When Ba2La3Cu2CmO10 [Amm2] is calculated with r²SCAN+U, the average Ba Bader charge is 1.55 e, the average La Bader charge is 2.07 e, the average Cu Bader charge is 1.01 e, the mean net Bader charge per curium atom is 2.06 e and the average O Bader charge is -1.34 e. We ran r²SCAN on C1 P1 Ru2 Y1 [Cmcm] and found that its single-crystal elastic constant C11 is 274 GPa, its single-crystal elastic constant C12 is 155 GPa, its single-crystal elastic constant C13 is 130 GPa, its single-crystal elastic constant C22 is 379 GPa, its single-crystal elastic constant C23 is 136 GPa and its single-crystal elastic constant C33 is 356 GPa.